DFT results

| crystal | symmetry | case | method | remark | CBM effective mass [m₀] |
|---|---|---|---|---|---|
| ruthenium tetroxide (RuO4) | #15 | (100)-plane biaxial strain: +1.5% | LDA | doubtful: the result may have an error that comes from the set-up or the analysis | 1.82 |
| SnSi3S8 | C2 | - | revPBE+D3(BJ) | doubtful: it relaxed to a cell whose proportions differ from the given one's by over 8% | 0.39 |